crystal	system	theory	remark	result
SiMe3(OMe) adsorbed on bare β-Mo2N(001)	molecular adsorption, coverage 0.69 nm⁻²	r²SCAN+rVV10	the surface is metastable, as it has a lower form	deformation energy of the surface 0.10 eV; deformation energy of the adsorbate 0.17 eV; interaction energy of the deformed adsorbate and surface -1.56 eV; nonlocal dispersion term of the adsorption energy -0.58 eV
RuCp2 adsorbed on fluorinated bixbyite Y2O3(111), with 3.1 bridging F per nm²	coverage 0.52 per nm², intact	r²SCAN+rVV10	not checked against measurements	adsorption energy (negative if bound) -1.17 eV
gas-phase dissociative electron attachment e⁻ + BCl2(OSiMe3) → BCl(OSiMe3) + Cl⁻	-	PBE0-D3(BJ)//ωB97X-D3(BJ)	not checked against measurements	thermochemical threshold energy at 0 K 1.56 eV
pristine C54 TiSi<sub>2</sub>(001)	surface Ti atom (bonded to 8 Si, and to C of the adsorbate; level with the adsorbate-free surface's top heavy atom) beside intact adsorbed W(CO)6, coverage 0.64 × 10¹⁴ cm⁻²	PBEsol ΔSCF on r²SCAN+rVV10 geometries	its lab check passed, but had no case like this; the thin slab distorts; the surface is metastable, as it has a lower form; its calibration, in a metal, may not carry over; at best metastable, as a reacted form is lower	core-level Ti 2p3/2 binding energy (from the Fermi level, calibrated to one measured line) 453.84 eV
gas-phase reaction Al(CH3CH(CH2)CH3)2(EtCp) → Al(CH3CH(CH2)CH3)(EtCp)(CH3) + CH3CHCH2	-	CCSD(T)//PBE0-D3(BJ)	the same calculation in ωB97M-V missed its lab check on main-group barriers; a bond opens before this saddle, over an unknown barrier	activation enthalpy at 298 K (one step) 183.7 kJ/mol
gaseous ZrBr	name: zirconium monobromide	B2GP-PLYP-D3(BJ)//ωB97X-D3(BJ)	not checked against measurements; spin-contaminated	anion vertical detachment energy 1.16 eV
Co + Au system (two neutral atoms in free space)	lowest potential curve found, separated-atom asymptote set to zero	scalar-relativistic r²SCAN	not checked against measurements	interaction energy (0.8 Å apart) 435.4 eV; interaction energy (0.9 Å apart) 260.3 eV
fragmentation of adsorbed Al(CH<sub>3</sub>)Br<sub>2</sub> into AlBr<sub>2</sub> and CH<sub>3</sub> adspecies on Al-terminated Al<sub>3</sub>Ti(110)	-	r²SCAN+rVV10//rev-vdW-DF2	the same calculation in rev-vdW-DF2 missed its lab check; the top lies below the separated reactants or products	activation barrier from the adsorbed reactant 0.34 eV; energy of the transition state relative to the gas-phase reactant -1.62 eV